DFT results

According to transition-state theory on r2SCAN+rVV10, the reaction [C4H9S]* + Hf(NMe2)4 → NMe2* + [C4H9S]Hf(NMe2)3 (Hf(NMe2)4 = tetrakis(dimethylamido)hafnium) at a full inhibitor layer of butanethiol (bound by BuSH → C4H9S* + ½ H2; 5.3 per nm²) on W(110)-(2×1)-O (0.5 ML, threefold hollow sites) (1.70 nm² cell, gas at 10 Pa) (remark: not checked against measurements; an inhibitor lifts off the surface, over an unknown barrier; from a constrained structure, not a true saddle; with estimated vibrations) has a log10 of the prefactor of the reaction from the adsorbed state in s⁻¹ at 250 °C of 8.1 and a log10(k/s⁻¹) from the adsorbed state at 250 °C of -51.8.